{"formula": "monoclinic HfO2", "case": "tungsten atom occupying a hafnium lattice site complexed with a sulfur atom occupying an oxygen lattice site (W_Hf–S_O), charge 0, spin 1, on the O site with 3 Hf at a mean 2.08 Å, about C1 symmetry, nucleus: Hf with 6 O at 2.03 to 2.34 Å and 1 S at 2.39 Å, 4.4 Å from the atom with the most spin", "xc": "DD-PBE0 on HSE06 geometries", "net spin on the atom (in its Voronoi cell) [electrons]": 0.018}
{"formula": "beta-SiC", "case": "interstitial hydrogen atom complexed with a phosphorus atom occupying a silicon lattice site (H_i–P_Si), 3C polytype, charge +1, spin 1/2, about C3v symmetry, nucleus: Si with 4 C at 1.87 to 1.92 Å, 3.15 Å from the atom with the most spin, mean of 6 alike", "xc": "DD-PBE0 on HSE06 geometries", "remark": "this charge is never the stable one", "net spin on the atom (in its Voronoi cell) [electrons]": 0.013}